Calculated properties

Q: What does ωB97M-V/SMD//B3LYP-D4 give for the aqueous Si(OSiH₃)₃-OH + NH₃ reaction (Si–O cleavage, SiO₂ cluster model) (plus 3 explicit H2O, etchant conc. 1 M, proceeding associatively) (remark: this method missed its lab check)?
A: The Gibbs free energy of the third intermediate (adduct) relative to the separated reactants at 25 °C is 76.1 kJ/mol and the ΔG_TS4 relative to the sum of the isolated reactants (Si-O scission, T = 25 °C) is 81.5 kJ/mol.

Q: What does r²SCAN give for a freestanding (11-20) thin film (t = 0.95 nm) of hexagonal ruthenium metal (#194) (7-layer slab) (remark: magnetic here, unlike the bulk, perhaps spuriously; functionals differ widely on its moments)?
A: The DOS at EF is 1.13 states/(eV atom).

Q: What does ωB97X-D3(BJ) give for gaseous n-C3F7OCH3 (name: heptafluoropropyl methyl ether)?
A: The zero-point vibrational energy (ZPVE) is 2.257 eV.

Task: estimate the harmonic transition-state theory on RPBE//rev-vdW-DF2 result for the elementary step Ta(NH₂)Cl₄(ad) → TaCl₄(ad) + NH₂(ad) on ε-TaN(10-11) terminated by N atoms (remark: a bond is so stretched that an adsorbate may be little more than its pieces).
Answer: log10 of the rate constant of the forward reaction in s⁻¹ at 200 °C 12.0, log10 of the rate constant of the forward reaction in s⁻¹ at 300 °C 12.2 and log10 of the rate constant of the forward reaction in s⁻¹ at 400 °C 12.4